Calculated properties

[PET-OMAD-S (machine-learned potential)] Ge3 Pt8 Si5 in #8, point defect Ge_{Pt}⁰ (site 5 of 6), 32-atom cell, from the pure elements: defect formation energy = 2.60 eV
[DFT (PBEsol)] Ge3 N8 Si3 in #143, point defect H_{i}⁰, 28-atom cell, from the pure elements: defect formation energy = 2.21 eV
[DFT (PBE)] Ge2 Si1 in #6, point defect O_{i}⁰, 24-atom cell, Si-rich (remark: doubtful): defect formation energy = -2.71 eV
[SevenNet-0 (machine-learned potential)] delafossite CuScO2 in #166, point defect Vac_{Cu}⁰, 28-atom cell, from the pure elements: defect formation energy = 0.56 eV